Simulation summary

AlF₂* on Al-terminated D0₂₃ (tI16) ZrAl₃(110) by RPBE//rev-vdW-DF2 (remark: the same calculation in rev-vdW-DF2 missed its lab check) → formation energy relative to Al(s), HF(g) and H₂(g) -3.36 eV
slab of Ge(110) whose top-layer atoms are each capped with one H, etch step (*Ge)(*GeH)2Ge• + C2F6(g) → (*Ge)(*GeH)2GeF + CF3(CF2)(g) (the dangling bond taking F from C2F6), 1.36 nm² surface cell by r²SCAN+rVV10 (remark: its k-points omit Γ, so the gap may be too wide) → theoretical band gap of the thin slab before the reaction step, including surface states 0.82 eV, theoretical energy gap Eg of the thin slab with its surface states at the transition state 0.94 eV, theoretical E_LUMO − E_HOMO of the reacted thin slab (surface states counted, any gas product removed) 2.13 eV